Calculated properties

Task: estimate the HSE06 on r2SCAN geometries result for an ordered substitutional alloy with Pb occupying 1/16 of the Si sites in elemental silicon [Fd-3m, cubic] (neutral Si15Pb cell of symmetry F-43m, in shear on (111) along [11-2], other stresses relaxed) (remark: on a coarse k-mesh that may miss the band edges).
Answer: bandgap between the highest occupied and lowest unoccupied states at the maximum of the r2SCAN stress–strain curve (zero if the guest species contributes free carriers) 0.00 eV